Calculated properties

[r2SCAN] Ge3SnS2Te2 [P4/mmm], at a pressure of 2 GPa: cell volume per atom = 24.2 Å3/atom
[PBEsol] Mn2TiMoO7 [Cm]: formation energy = -2.10 eV/atom
[PBE] Mn2FeNi3 [Cmmm]: mean density of states in a window of roughly ±0.2 eV centred on E_F = 1.222 states/eV per atom, degree of spin polarisation around E_F = 8.34 %, maximum site-projected spin moment = 2.276 Bohr magnetons
[rigid-ion Morse (force field)] NiO, sheet, +0.8% uniaxial strain in its plane, at right angles to a shortest lattice vector: strain energy = 0.960 meV per atom, uniaxial stress (tension positive) = 0.952 N/m
[PBE] Mn2NiAuSb2 [R3m], -1% biaxial strain in the (0001) plane: net spin moment = 1.49 Bohr magnetons per atom
[WC] SiSe2 [Pa-3], on the lattice of SiS2: mean density of states in a window of roughly ±0.4 eV centred on E_F = 0.265 states/eV per atom
[PBE+D3(BJ)] Pb5C4Ge [R3m], at a pressure of 6 GPa: calculated band gap = 0.00 eV
[PBEsol] K2TaNbO6 [Pm], (001) plane strained biaxially by -2.25%: strain energy = 13.75 meV per atom, mean in-plane stress (negative in compression) = -7.955 GPa
[PBEsol] PbCl2, 2D sheet, uniaxial Δa/a_0 = +0.5%, with a the shortest lattice vector: strain energy = 0.045 meV per atom, uniaxial stress (tension positive) = 0.073 N/m
[rev-vdW-DF2] B4N3As [P-6m2], at the lattice parameters of B4N3P: average nearest-neighbor distance = 1.575 angstrom, mean As-site bond distance (CN = 3) = 1.575 angstrom
[SCAN] YAl3InN5 [Imm2], at the lattice parameters of YSc3InN5 (remark: doubtful): harmonic mean of the directional hole effective masses = 0.408 m₀
[PBE] SmCoGa [Pnma]: formation energy = -0.28 eV/atom
[PBE] Ru2CoNiSi8 [Cm], ε_[010] = -1%, uniaxial: calculated band gap = 0.00 eV
[PBEsol] epsilon-TiH2 [I4/mmm], +1% biaxial strain in the (110) plane, other dimensions held: lowest zone-centre optic mode frequency (negative when imaginary) = 1111 1/cm
[PBEsol] InGaSe2, 2D sheet: lowest zone-centre optic mode frequency (negative when imaginary) = 44.53 1/cm
[PBEsol] Si2GeSn [P-6m2], (0001) plane strained biaxially by +1.2%: out-of-plane strain normal to (0001) = -0.506 %